Calculated properties

[rev-vdW-DF2//r2SCAN+rVV10] GaN(0001) surface with 3/4 ML NH2 and 1/4 ML NH3 atop Ga, after substitution of F for 5.7 NH2 per nm², reaction NH2(surface) + HF(g) → F(surface) + NH3(g), periodic surface cell, 1.05 nm² in area (remark: not checked against measurements; the polar slab has an unscreened field): avg. reaction energy, zero to current coverage = -0.97 eV, average ΔE of reaction over the coverage range from 2.9 per nm² to the present coverage = -0.84 eV
[r2SCAN+rVV10] TiN(111), with a full layer of O in the places of the next N, after adsorbing 3.2 Cl per nm², reaction HCl(g) → Cl(surface) + 1/2 H2(g), periodic surface cell, 0.93 nm² in area (remark: not checked against measurements; a rebuilt layer, which a real surface needn't reach): avg. reaction energy, zero to current coverage = -1.21 eV
[RPBE//r2SCAN+rVV10] initially bare β-Si3N4(10-10), after adsorbing 13.6 Cl per nm², reaction HCl(g) → Cl(surface) + 1/2 H2(g), 1.32 nm² cell (remark: not checked against measurements; a rebuilt layer, which a real surface needn't reach): avg. reaction energy, zero to current coverage = 0.31 eV
[rev-vdW-DF2//r2SCAN+rVV10] hydroxylated monoclinic HfO2(-111) with 2.3 terminal and 2.3 bridging OH per nm², after adsorption of 6.1 HF per nm², reaction HF(g) → HF(surface, split or whole), periodic surface cell, 1.31 nm² in area (remark: not checked against measurements; a rebuilt layer, which a real surface needn't reach): avg. reaction energy, zero to current coverage = -1.47 eV, average ΔE of reaction over the coverage range from 4.6 per nm² to the present coverage = -1.01 eV
[RPBE//r2SCAN+rVV10] (111)-oriented bixbyite In2O3 with 1.7 oxygen atoms per nm² of its clean surface exchanged for chlorine at 2 Cl per O, reaction O(surface) + 2 HCl(g) → 2 Cl(surface) + H2O(g), periodic surface cell, 1.78 nm² in area (remark: not checked against measurements): avg. reaction energy, zero to current coverage = -2.11 eV, average ΔE of reaction over the coverage range from 0.6 per nm² to the present coverage = -2.05 eV
[RPBE//r2SCAN+rVV10] F-covered AlN(10-10) at a coverage of 4.3 F atoms/nm², starting from the clean surface, reaction F(g) → F(surface), periodic surface cell, 0.93 nm² in area (remark: not checked against measurements; a rebuilt layer, which a real surface needn't reach): avg. reaction energy, zero to current coverage = -4.86 eV
[HSE06//r2SCAN+rVV10] F adsorbed on clean diamond C(100)-2×1 with unbuckled dimers, 7.9 atoms/nm², reaction HF(g) → F(surface) + 1/2 H2(g), periodic surface cell, 1.01 nm² in area (remark: r2SCAN+rVV10 missed its lab check on metals; r2SCAN+rVV10's magnetism here may be an artefact): avg. reaction energy, zero to current coverage = -1.01 eV
[RPBE//r2SCAN+rVV10] clean Cu(100) surface after uptake of 11.8 Cl atoms/nm², reaction HCl(g) → Cl(surface) + 1/2 H2(g), periodic surface cell, 1.01 nm² in area (remark: r2SCAN+rVV10 missed its lab check; a rebuilt layer, which a real surface needn't reach): avg. reaction energy, zero to current coverage = -0.32 eV
[rev-vdW-DF2//r2SCAN+rVV10] clean Al(110) surface after uptake of 2.2 I atoms/nm², reaction 1/2 I2(g) → I(surface), periodic surface cell, 0.90 nm² in area (remark: r2SCAN+rVV10 missed its lab check): avg. reaction energy, zero to current coverage = -1.61 eV, average ΔE of reaction over the coverage range from 1.1 per nm² to the present coverage = -1.64 eV
[RPBE//r2SCAN+rVV10] Si0.5Ge0.5(100)-(2×1), with one H on each dimer atom, after replacing 0.8 H per nm² by Cl, reaction H(surface) + 1/2 Cl2(g) → Cl(surface) + 1/2 H2(g), 1.23 nm² cell (remark: r2SCAN+rVV10 missed its lab check on metals; one random arrangement of the alloy): avg. reaction energy, zero to current coverage = -1.57 eV
[HSE06//r2SCAN+rVV10] clean (101) surface of anatase TiO2 with 2.6 O nm⁻² exchanged for Cl at a ratio of 2 Cl per O, reaction O(surface) + 2 HCl(g) → 2 Cl(surface) + H2O(g), periodic surface cell, 1.16 nm² in area (remark: not checked against measurements): avg. reaction energy, zero to current coverage = -0.70 eV, average ΔE of reaction over the coverage range from 1.7 per nm² to the present coverage = -0.68 eV
[HSE06//r2SCAN+rVV10] initially bare Ge(100), with buckled dimers (p(2×2)), after adsorbing 6.3 N per nm², reaction 1/2 N2(g) → N(surface), 1.28 nm² cell (remark: r2SCAN+rVV10 missed its lab check on metals; a rebuilt layer, which a real surface needn't reach): avg. reaction energy, zero to current coverage = 0.32 eV, average ΔE of reaction over the coverage range from 3.1 per nm² to the present coverage = 0.32 eV